Simulation summary

Q: What does r2SCAN ΔSCF on r2SCAN+rVV10 geometries give for a Si atom (in C6H19N2Si, which has no bond to the surface; bonded to 2 N and 2 C) of reacted SiMe2(NMe2)2 (turned into C6H19N2Si (with H from the slab, with no bond to the surface)) on Ru(0001), with a full layer of H in fcc hollows (coverage 0.99 per nm²) (remark: not checked against measurements; other products may be lower)?
A: The initial-state part of the Si 2p3/2 shift (relative to Si bonded to 2 N and 2 C in gaseous SiMe2(NMe2)2, after adding the adsorbate-free surface's work function) is 3.27 eV.